DFT results

When the (110) surface of MgSO4 in I41/amd (9.3 Å film) is calculated with DFT (PBEsol), the surface formation energy is 0.44 J m⁻². We ran DFT (PBEsol) on PdMnSrAs2 in #119 and found that its isotropic aggregate VS is 2.048 km/s and its Debye temperature from elastic constants is 253.3 K. When LiNa4SbO5 in #8 is calculated with N12, the mixing enthalpy with respect to C2/m Li5SbO5 and C2/m Na5SbO5 is 34.10 meV/atom. We ran r²SCAN-L on La2S3 in #12 and found that its calculated widest band gap in the vicinity of the Fermi level is 2.337 eV and its calculated E_gap (HOMO-LUMO) is 2.337 eV. When La2S3 (phase not stated) is measured, the band gap is 2.7 eV.